First-principles data

Calculations on tetragonal bismuth oxide (P$\bar{4}$2$_1$c, no. 114) with r2SCAN yield a density of 8.90 g/cm³, an energy above competing phases of 8 meV/atom and a cohesive energy of 3.89 eV/atom. When Bi2O3 (P-421c) is measured, the density is 9.14 g/cm³ (β, tetragonal). When Bi2O3 (P21/c) is measured, the cohesive energy is 1735.6 kJ/mol, or 3.5977 eV per atom (298 K, enthalpy of atomisation at 298.15 K).
Calculations on orthorhombic PaSiN$_3$ (Pnma, no. 62) with r2SCAN yield a density of 9.84 g/cm³, an energy above competing phases of 251 meV/atom and a cohesive energy of 6.45 eV/atom.
With r2SCAN, we obtain for orthorhombic cobalt oxyhydroxide (Fdd2, no. 43) a density of 5.61 g/cm³, an energy above competing phases of 11 meV/atom and a cohesive energy of 4.42 eV/atom. Experimentally, CoO(OH) (heterogenite, R-3m) has a density of 4.931 g/cm³ (calculated from X-ray cell).
Calculations on Mo4AlB3 (I4/mcm) with PBE yield a density of 8.02 g/cm³, an energy above competing phases of 99 meV/atom, a cohesive energy of 6.29 eV/atom and a states at Fermi level of 0.45 per eV per atom.
With r2SCAN, we obtain for tetragonal LiSrAsO$_4$ (I$\bar{4}$, no. 82) a density of 4.06 g/cm³, an energy above competing phases of 24 meV/atom and a cohesive energy of 4.85 eV/atom.
Calculations on half-Heusler TiIrAs with r2SCAN yield a density of 10.18 g/cm³, an energy above competing phases of -85 meV/atom and a cohesive energy of 5.86 eV/atom.
With r2SCAN, we obtain for monoclinic sodium zinc oxide Na$_2$Zn$_4$O$_5$ (C2/m, no. 12) a density of 4.85 g/cm³, an energy above competing phases of 0 meV/atom and a cohesive energy of 3.63 eV/atom.
Calculations on Cs2HgTe (Fm-3m) with r2SCAN+rVV10 yield a density of 5.68 g/cm³, an energy above competing phases of 12 meV/atom and a cohesive energy of 2.14 eV/atom.
With r2SCAN+U, we obtain for orthorhombic MgNiGeO$_4$ (Imma, no. 74) a density of 5.05 g/cm³ and an energy above competing phases of 68 meV/atom.
Calculations on hexagonal rubidium hexafluorogermanate (P6$_3$mc, no. 186) with PBE yield a density of 3.70 g/cm³, an energy above competing phases of -90 meV/atom and a cohesive energy of 4.11 eV/atom.
Calculations on hexagonal ruthenium boride Ru$_7$B$_3$ (P6$_3$mc, no. 186) with PBE yield a density of 10.66 g/cm³, an energy above competing phases of 63 meV/atom, a cohesive energy of 6.74 eV/atom and a states at Fermi level of 0.88 per eV per atom. Experiment gives Ru7B3 (P63mc) a density of 10.789 g/cm³ (X-ray).
With r2SCAN, we obtain for salesite (basic copper iodate) a density of 4.85 g/cm³, an energy above competing phases of -8 meV/atom and a cohesive energy of 3.29 eV/atom. When Cu(IO3)(OH) (Pnma) is measured, the density is 4.77 g/cm³ (salesite).
With r2SCAN+rVV10, we obtain for trigonal Lu$_4$O$_5$Se (P$\bar{3}$m1, no. 164) a density of 10.05 g/cm³ and a cohesive energy of 7.14 eV/atom.
Calculations on RbAu (F-43m) with PBE yield a density of 3.75 g/cm³, an energy above competing phases of 113 meV/atom and a cohesive energy of 2.07 eV/atom. In the lab, RbAu (CsCl type, Pm-3m) shows a density of 6.78 g/cm³.
With r2SCAN, we obtain for monoclinic cesium iron fluoride CsFeF$_3$ (Cm, no. 8) a density of 5.05 g/cm³ and a cohesive energy of 4.24 eV/atom.
Calculations on cubic intermetallic ZrRhZn$_2$ (Fm$\bar{3}$m, no. 225) with r2SCAN yield a density of 8.81 g/cm³, an energy above competing phases of 118 meV/atom, a cohesive energy of 3.99 eV/atom and a states at Fermi level of 0.38 per eV per atom.
With r2SCAN+U, we obtain for monoclinic iron(II) molybdate (P2/c, no. 13) a density of 4.77 g/cm³ and an energy above competing phases of 67 meV/atom. Measurements on FeMoO4 (β (MnMoO4 type, monoclinic), C2/m) find a density of 4.368 g/cm³ (X-ray density).
With r2SCAN, we obtain for C14 NbCo$_2$ a density of 8.91 g/cm³, an energy above competing phases of 17 meV/atom, a cohesive energy of 5.36 eV/atom and a states at Fermi level of 1.17 per eV per atom.
Calculations on hexagonal copper(I) bromide (P6$_2$22, no. 180) with r2SCAN+D4 yield a density of 5.88 g/cm³ and an energy above competing phases of 113 meV/atom. When CuBr (F-43m) is measured, the density is 5.05 g/cm³.
Calculations on trigonal ditantalum nitride (P$\bar{3}$1m, no. 162) with r2SCAN yield a density of 15.67 g/cm³, a cohesive energy of 7.94 eV/atom and a states at Fermi level of 0.293 per eV per atom. In experiments on Ta2N (P63/mmc), the cohesive energy is 7.98 eV per atom (atomization enthalpy at 298 K, thermochemical cycle). In experiments on Ta2N (hexagonal, P63/mmc), the density is 15.86 g/cm³ (theoretical density).
Calculations on half-Heusler MgPtSb with PBE yield a density of 8.82 g/cm³, an energy above competing phases of -89 meV/atom, a cohesive energy of 3.94 eV/atom and a states at Fermi level of 0.44 per eV per atom.
With PBE, we obtain for Ca4Cu3O7 (Immm) a density of 4.44 g/cm³, a cohesive energy of 4.79 eV/atom and a states at Fermi level of 0.20 per eV per atom.
With PBE, we obtain for rhombohedral tin fluoride SnF$_3$ (R$\bar{3}$, no. 148) a density of 3.57 g/cm³, an energy above competing phases of -42 meV/atom and a cohesive energy of 4.08 eV/atom.
Calculations on BaCu2Te2 (I4/mmm) with r2SCAN+rVV10 yield a density of 6.81 g/cm³ and a cohesive energy of 3.92 eV/atom.